Computed values

[r2SCAN+rVV10] CrMo7S16 [P-6m2, hexagonal]: bulk modulus = 55 GPa
[r2SCAN meta-GGA] HfNiGa [P-62m, hexagonal]: shear modulus = 92 GPa, Young's modulus = 233 GPa